At the HSE06 on r²SCAN geometries level, an O atom (bonded to 1 In and 3 Zn; 3.10 Å from the defect) at interstitial H (charge +1; as a hydroxyl; nearest metals Ga at 2.3 Å, Ga at 2.7 Å, Zn at 2.7 Å, In at 2.8 Å and Zn at 3.0 Å) in a-InGaZnO4 model prepared by cooling at 270 K/ps (remark: such values missed their lab check; a learned potential made the glass) shows a ¹⁷O quadrupole coupling constant (C_Q) of 3.71 MHz.